[r²SCAN with spin-orbit coupling] OsAs2Se (P21/c), temperature: 300, doping: 20: conductivity mass with 10²⁰ electrons per cm³ at 300 K = 0.48 mₑ, peak power factor with electrons at 300 K for 10 fs = 2.7 μW/(cm K²), peak power factor with electrons at 300 K for 10 fs along the best axis = 3.6 μW/(cm K²), conductivity mass with 10²⁰ holes per cm³ at 300 K = 0.31 mₑ, peak power factor with holes at 300 K for 10 fs = 2.3 μW/(cm K²), peak power factor with holes at 300 K for 10 fs along the best axis = 4.4 μW/(cm K²)
[r²SCAN with spin-orbit coupling] ordered Ta0.25Nb0.75FeRuAl (P-43m), temperature: 300, doping: 20: conductivity mass with 10²⁰ electrons per cm³ at 300 K = 0.36 mₑ, peak power factor with electrons at 300 K for 10 fs = 4.1 μW/(cm K²), peak power factor with electrons at 300 K for 10 fs along the best axis = 4.1 μW/(cm K²), conductivity mass with 10²⁰ holes per cm³ at 300 K = 0.57 mₑ, peak power factor with holes at 300 K for 10 fs = 13.9 μW/(cm K²), peak power factor with holes at 300 K for 10 fs along the best axis = 13.9 μW/(cm K²)